SevenNet-0+D3(BJ) (machine-learned potential) predicts that In3Se2S in Cm (+1.5% biaxial strain in the (001) plane) has an energy relative to the unstrained cell of 3.373 meV/atom and a mean in-plane stress, positive in tension of 1.206 GPa. Stillinger-Weber (force field) predicts that ordered ZnS0.5Se0.5 in P-4m2 ((001) in-plane biaxial strain of -1%) has an energy relative to the unstrained cell of 1.372 meV/atom and a mean in-plane stress, positive in tension of -1.028 GPa. PET-OMAD-S (machine-learned potential) gives MgO in Fm-3m (-1.2% biaxial strain in the (111) plane) an energy relative to the unstrained cell of 3.517 meV/atom and a mean in-plane stress, positive in tension of -5.059 GPa. PET-OMat-S+D3(BJ) (machine-learned potential) gives Sb8Te3Se9 in Pm (+0.5% uniaxial strain along [010]) an energy relative to the unstrained cell of 0.111 meV/atom and a uniaxial stress, positive in tension of 0.242 GPa. SevenNet-0+D3(BJ) (machine-learned potential) gives BiNaO2 in R-3m ((10-10) in-plane biaxial strain of +1.5%) an energy relative to the unstrained cell of 2.522 meV/atom and a mean in-plane stress, positive in tension of 1.753 GPa. PBE predicts that wurtzite InAs in P63mc (+1% uniaxial strain along [1-100]) has an energy relative to the unstrained cell of 0.550 meV/atom and a uniaxial stress, positive in tension of 0.638 GPa. PET-MAD-S 1.6 (machine-learned potential) predicts that B2 W0.5Mo0.5 in Pm-3m ((001) in-plane biaxial strain of +1.5%) has an energy relative to the unstrained cell of 8.051 meV/atom and a mean in-plane stress, positive in tension of 5.572 GPa. PET-OMat-S (machine-learned potential) gives zinc-blende TeZn ((001)-plane biaxial strain: +2.4%, cell clamped out of plane) an energy relative to the unstrained cell of 8.914 meV/atom and a mean in-plane stress, positive in tension of 1.980 GPa. LDA predicts that ordered Cd0.5Zn0.5Te in P3m1 ((0001) in-plane biaxial strain of +1.5%) has an energy relative to the unstrained cell of 3.779 meV/atom and a mean in-plane stress, positive in tension of 1.298 GPa. GFN1-xTB (tight binding) gives Sn2GeSi in P3m1 (+1% uniaxial strain along [0001]) an energy relative to the unstrained cell of 0.745 meV/atom and a uniaxial stress, positive in tension of 0.782 GPa. MACE-MPA-0 (machine-learned potential) predicts that face-centered cubic Ag (-3% uniaxial strain parallel to [110]) has an energy relative to the unstrained cell of 4.639 meV/atom and a uniaxial stress, positive in tension of -2.962 GPa. PBEsol predicts that ordered Ge0.4Si0.6 in C2/m ((001) in-plane biaxial strain of +2%) has an energy relative to the unstrained cell of 8.718 meV/atom and a mean in-plane stress, positive in tension of 3.232 GPa.